Simulation summary

r²SCAN predicts that yttrium gallium oxide (Y3GaO6) [Cmc21, No. 36] has a ρ of 5.42 g/cm³, a signed distance to the hull of all other phases (positive above) of 1 meV atom⁻¹ and an energy of cohesion of 6.67 eV per atom.

r²SCAN gives calcium lutetium tin oxide (Ca3Lu2Sn3O12) [Ia-3d, No. 230] a ρ of 5.91 g/cm³ and an energy of cohesion of 5.68 eV per atom.